single Pb impurity atom in fluorosilicate glass (FSG) (SiOF) with 7% F, mean over cells' lowest sites by DD-PBE0 on r2SCAN geometries (remark: not checked against measurements; the glass is a bond-switching model) -> (2+/1+) thermodynamic transition level above the valence band edge 5.15 eV, (1+/0) thermodynamic transition level above the valence band edge 7.11 eV
hydroxylated β-Ga2O3(010), with 5.8 terminal OH and 5.8 bridging OH per nm², surface Ga atom (bonded to 4 O, and to S of the adsorbate; 1.9 Å below the adsorbate-free surface's top heavy atom) beside the adsorbed product of the step OH* + EtSH → SEt* + H2O, coverage 0.73 per nm² by PBEsol ΔSCF on r2SCAN+rVV10 geometries (remark: its lab check passed, but had no case like this; its calibration, in a metal, may not carry over; the product may have lower forms) -> Ga 2p3/2 binding energy (referenced to the vacuum level of the adsorbate-free surface, calibrated to one measured line) 1122.26 eV